First-principles data

[isotropic Eliashberg theory in PBEsol] AlBaSi in P6₃/mmc: superconducting transition temperature from isotropic Eliashberg theory = 2.1 K